Computed values

Calculations on the gas-phase reaction between WBr₅ and SiH₂ yielding the insertion product W(SiH₂Br)Br₄ with ωB97X-D3(BJ) (remark: the bond is only partly broken in the product) yield a d(W–Br) of the broken bond in the product of 2.80 Å, a Mayer bond order between the formerly bonded W and Br atoms in the product of 0.38, a product W-Si bond length (bond formed by the reaction) of 2.50 Å, a Mayer bond order of the product's new tungsten–silicon bond of 0.84, a product Si-Br bond length (bond formed by the reaction) of 2.25 Å and a Mayer bond order of the product's new silicon–bromine bond of 0.97. Calculations on the gas-phase formation of W(SiH₃)Br₄ and HBr from WBr₅ and SiH₄ by silylation with ωB97X-D3(BJ) yield a distance between the W and Br atoms of the reacting bond in the first reactant of 2.39 Å, a Mayer bond order of the reacting W-Br bond in the first reactant of 1.20, a net charge on the W atom in reactant 1 by Hirshfeld partitioning of 0.39 e, a reacting H-Si bond distance in reactant 2 of 1.48 Å and a BO_Mayer(H–Si) of the reacting bond in reactant 2 of 0.96.